Computed values

* Bi2CuInO6 in P-1: r2SCAN+rVV10 theoretical density 8.87 g/cm3, cohesion energy 4.18 eV/atom
* triclinic Cu2O5Sn2 in P-1: r2SCAN+rVV10 theoretical density 5.87 g/cm3, energy above the convex hull of competing phases 170 meV/atom, cohesion energy 4.58 eV/atom
* monoclinic RuSi3 in P21: DFT (r2SCAN) theoretical density 4.75 g/cm3, energy above the convex hull of competing phases 119 meV/atom, cohesion energy 5.38 eV/atom, DOS at the Fermi level 0.08 per eV per atom
* tetragonal GeO6RuSi in P-421m: DFT (r2SCAN) theoretical density 5.95 g/cm3, energy above the convex hull of competing phases 75 meV/atom, cohesion energy 5.48 eV/atom, DOS at the Fermi level 0.12 per eV per atom
* monoclinic RuSb6Y3 in P21: r2SCAN+rVV10 theoretical density 6.73 g/cm3, energy above the convex hull of competing phases 70 meV/atom, cohesion energy 4.51 eV/atom, DOS at the Fermi level 0.10 per eV per atom
* monoclinic AuGaO4Zr in C2/c: DFT (r2SCAN) theoretical density 7.35 g/cm3, cohesion energy 5.59 eV/atom
* pure-silica chabazite (SiO2) in R-3m: r2SCAN+rVV10 theoretical density 1.52 g/cm3, energy above the convex hull of competing phases 50 meV/atom, cohesion energy 6.51 eV/atom; vs experimental value: SiO2 (hexagonal): density = 2650 kg/m³ (298 K); SiO2 (phase not stated): cohesive energy = 1861.3 kJ/mol (atomization enthalpy from thermochemical formation enthalpies)
* trigonal Mg2Se4W in P3m1: r2SCAN+rVV10 theoretical density 6.20 g/cm3, energy above the convex hull of competing phases 365 meV/atom, cohesion energy 4.00 eV/atom
* Sr2SbF in Cmcm: DFT (r2SCAN) theoretical density 4.54 g/cm3, energy above the convex hull of competing phases 0 meV/atom, cohesion energy 4.15 eV/atom
* orthorhombic Ga2LaP3 in Imm2: r2SCAN+rVV10 theoretical density 4.56 g/cm3, energy above the convex hull of competing phases 167 meV/atom, cohesion energy 4.27 eV/atom
* monoclinic AlCuHg3O5 in P21: DFT (r2SCAN) theoretical density 8.67 g/cm3, energy above the convex hull of competing phases 18 meV/atom, cohesion energy 3.47 eV/atom
* LaRuF7 in P21/c: r2SCAN+rVV10 theoretical density 4.92 g/cm3, energy above the convex hull of competing phases 10 meV/atom, cohesion energy 5.00 eV/atom
* orthorhombic N3VW in Fddd: DFT (r2SCAN) theoretical density 8.94 g/cm3, energy above the convex hull of competing phases 110 meV/atom, cohesion energy 6.12 eV/atom, DOS at the Fermi level 0.35 per eV per atom
* Sc2O3 in R-3c, no spin: r2SCAN+U theoretical density 3.92 g/cm3; vs experimental value: Sc2O3 (Ia-3): density = 3.86 g/cm³ (calculated theoretical (pore-free) density)
* rhombohedral Co15La2Ni2 in R-3m: DFT (r2SCAN) theoretical density 8.48 g/cm3, energy above the convex hull of competing phases 52 meV/atom, cohesion energy 4.64 eV/atom, DOS at the Fermi level 0.87 per eV per atom
* triclinic S7TiWZr in P1: r2SCAN+rVV10 theoretical density 4.56 g/cm3, energy above the convex hull of competing phases 56 meV/atom, cohesion energy 5.33 eV/atom, DOS at the Fermi level 0.05 per eV per atom
* Ti2CS in P63/mmc: DFT (r2SCAN) theoretical density 4.66 g/cm3, energy above the convex hull of competing phases -55 meV/atom, cohesion energy 6.41 eV/atom, DOS at the Fermi level 0.24 per eV per atom; vs experimental value: density = 4.62 g/cm³ (theoretical density from lattice parameters)
* Ba3Sr6La6Al6Re4O35 in Immm: DFT (r2SCAN) theoretical density 7.02 g/cm3, energy above the convex hull of competing phases 46 meV/atom, cohesion energy 6.26 eV/atom
* orthorhombic BiO4Tl in Fdd2: DFT (r2SCAN) theoretical density 9.31 g/cm3, cohesion energy 3.43 eV/atom, DOS at the Fermi level 0.15 per eV per atom
* orthorhombic Be2N2OSi in Pmc21: DFT (r2SCAN) theoretical density 3.15 g/cm3, energy above the convex hull of competing phases 25 meV/atom
* tetragonal AsAuBi2Th4 in P4/mmm: r2SCAN+rVV10 theoretical density 10.91 g/cm3, cohesion energy 5.50 eV/atom, DOS at the Fermi level 0.795 per eV per atom
* monoclinic Co3RhSi2 in P21/m: DFT (r2SCAN) theoretical density 8.28 g/cm3, energy above the convex hull of competing phases 56 meV/atom, cohesion energy 5.22 eV/atom, DOS at the Fermi level 0.49 per eV per atom
* Y2CoVN4 in C2/m: DFT (r2SCAN) theoretical density 6.08 g/cm3, energy above the convex hull of competing phases 18 meV/atom, cohesion energy 5.91 eV/atom, DOS at the Fermi level 0.09 per eV per atom
* orthorhombic GaO2Sr3 in Cmcm: DFT (r2SCAN) theoretical density 4.78 g/cm3, energy above the convex hull of competing phases 161 meV/atom, cohesion energy 4.31 eV/atom, DOS at the Fermi level 0.18 per eV per atom
* monoclinic BaMg3O4 in Cm: DFT (r2SCAN) theoretical density 3.84 g/cm3, energy above the convex hull of competing phases 257 meV/atom, cohesion energy 4.98 eV/atom
* cubic CoCuNi2 in Fm-3m: DFT (r2SCAN) theoretical density 9.08 g/cm3, energy above the convex hull of competing phases 99 meV/atom, cohesion energy 4.39 eV/atom, DOS at the Fermi level 0.98 per eV per atom
* monoclinic FeS5Y2 in P21/c: r2SCAN+rVV10 theoretical density 4.06 g/cm3, energy above the convex hull of competing phases 80 meV/atom, cohesion energy 5.27 eV/atom
* monoclinic B2Be2O5 in P21: DFT (r2SCAN) theoretical density 3.10 g/cm3, cohesion energy 6.42 eV/atom
* triclinic CaFN in P-1: DFT (r2SCAN) theoretical density 2.94 g/cm3, energy above the convex hull of competing phases 90 meV/atom, cohesion energy 4.94 eV/atom
* AlCrO4F in R3m: r2SCAN+rVV10 theoretical density 2.73 g/cm3, energy above the convex hull of competing phases 90 meV/atom, cohesion energy 5.25 eV/atom
* orthorhombic Ge3Hf in Pmma: DFT (r2SCAN) theoretical density 7.86 g/cm3, energy above the convex hull of competing phases 210 meV/atom, cohesion energy 4.65 eV/atom, DOS at the Fermi level 0.34 per eV per atom
* triclinic BaSe4V in P1: DFT (r2SCAN) theoretical density 5.35 g/cm3, energy above the convex hull of competing phases 6 meV/atom, cohesion energy 4.04 eV/atom